DFT results

Pt3V2S8 [Pbam], (010) surface, ending in S over Pt and S, from the bulk band edges; r²SCAN; E_vac − E_VBM 5.55 eV
beta-gallia [#12], iron at the gallium position neighboring sulfur at the oxygen position; PBE0; E(0/2+) - E_VBM 1.97 eV; E(-/0) - E_VBM 3.99 eV
tetragonal Ag1 Al3 As2 Se2 [#115], oxygen at the arsenic position, at the defect's most favorable μ limit; r2SCAN with HSE06 band edges; energy of formation for net charge +1 with the electron chemical potential at the VBM 2.03 eV; energy of formation for net charge 0 with the electron chemical potential at the VBM 3.23 eV; energy of formation for net charge -1 with the electron chemical potential at the VBM 4.53 eV
orthorhombic Hg2BeTe3 (mercury beryllium telluride) [#36], aluminum at the beryllium position; r2SCAN+rVV10 with HSE06 band edges; E(0/+) - E_VBM 1.21 eV; E_CBM - E(0/+) 0.01 eV
Ti2Co3Ga [P-3m1], (10-10) surface, ending in TiCo2Ga over Ti2Co2; r²SCAN; work function Φ 4.15 eV
hexagonal Mg8ZnN6 (magnesium zinc nitride) [#193]; r²SCAN; formation energy per atom -0.79 eV/atom
rock-salt TaC [Fm-3m], (100) surface, ending in TaC over TaC; r²SCAN; mean of the two principal surface stresses (tension positive) 3.5 N/m
monoclinic ScGaBr4 (scandium gallium bromide) [#12]; r2SCAN+rVV10; electron affinity (EA) of a single layer 4.45 eV; layer thickness between outermost atomic planes 3.08 angstrom; bulk interlayer spacing 6.08 angstrom; nearest atom-pair distance across the interlayer gap 3.74 angstrom
monoclinic zirconium triselenide (1 0 0) [#11], terminated by Se over Se and Zr; r2SCAN+rVV10; surface relaxation Δz of the outer Se atoms (relative to the slab center, outward positive) 0.14 angstrom
B4 zinc monoxide, oxygen interstitial; r2SCAN with HSE06 band edges (remark: further charges may be stable); ZPL (h⁺ capture at q = -2) 2.30 eV; relaxation energy for hole capture in charge state -2 0.61 eV; avg. phonon energy (h⁺ capture at q = -2) 49 meV; lower bound on the HR factor for hole capture at charge -2 12.5; classical hole capture barrier (q = -2) 1.17 eV; luminescence band maximum for radiative capture of a hole by the defect with charge -2 1.69 eV
orthorhombic B1 Li1 S3 Sr1 (1 0 0) [#62], terminated by half a layer of Li over S; r²SCAN; surface relaxation Δz of the outer Li atoms (relative to the slab center, outward positive) -0.40 angstrom
orthorhombic Ca3AsN (1 2 1), terminated by 4 Ca over Ca, from the bulk band edges; HSE06; E_vac − E_VBM 2.05 eV
monoclinic P1 Ru1 Se1 [#14], fluorine at the selenium position, at the defect's most favorable μ limit; r2SCAN with HSE06 band edges; formation energy with the Fermi level at midgap 2.08 eV
monoclinic MgHf5N6 (magnesium hafnium nitride) [#12], (1 0 -1) surface plane, terminated by MgHf5N6 over MgHf5N6; r²SCAN; surface energy γ 1.64 J/m²
monoclinic Sc5HfN4 (scandium hafnium nitride) [#12]; r²SCAN; D(EF) with spin-orbit interaction 0.33 per eV per atom; E_coh with spin-orbit coupling 6.23 eV/atom
trigonal Bi1 Hf1 O6 Sb1 (0001) [#163], terminated by half a layer of Bi over 3 O, from the bulk band edges; r²SCAN; CBM depth below vacuum 2.72 eV
orthorhombic MgTi3N4 (magnesium titanium nitride) [#65], (1 1 0) surface plane, terminated by half a layer of MgTi over 2 N; r²SCAN; work function Φ 3.94 eV
cubic BiIrS (bismuth iridium sulfide) [#198], bismuth vacancy defect; r2SCAN with HSE06 band edges; number of unpaired electrons per defect of charge +2 1; number of unpaired electrons per defect of charge +1 0.00; number of unpaired electrons per defect of charge 0 1; number of unpaired electrons per defect of charge -1 2; number of unpaired electrons per defect of charge -2 1
monoclinic NaMnF4 (sodium manganese fluoride) [#14], (0 0 1) surface plane, terminated by F over F and NaMn; r2SCAN+U; site-projected magnetic moment of the outermost Mn atoms 3.20 Bohr magnetons
rhombohedral hafnium(IV) sulfide (0001) [#166], terminated by S over Hf; r2SCAN+rVV10; cleavage energy 17.5 meV/Å²; mean of the two principal surface stresses (tension positive) -0.1 N/m
rhombohedral Se2 Te1 (10-110) [#166], terminated by Se over Se, Te and Se; r2SCAN+rVV10; surface relaxation Δz of the outer Se atoms (relative to the slab center, outward positive) 0.02 angstrom
murdochite-type Ni6MnO8 (1 0 0), terminated by Ni2MnO4 over O and, on the other side, terminated by O over Ni4O2; r2SCAN+U; surface energy γ̄ (mean of top and bottom surfaces) 1.18 J/m²; occupied surface-state energy referenced to the valence band top 0.32 eV; empty surface state depth below EC 0.63 eV; mean surface stress (fxx + fyy)/2 (tension positive) 2.6 N/m
orthorhombic barium gallate (1 3 0) [#36], terminated by O (out of GaO) over Ga (out of GaO) and Ba; r²SCAN; surface relaxation Δz of the outer O atoms (relative to the slab center, outward positive) -0.91 angstrom
tetragonal Cu1 In1 S4 Si1 (1 1 2) [#82], terminated by 2 S over S, from the bulk band edges; HSE06; E_vac − E_VBM 7.11 eV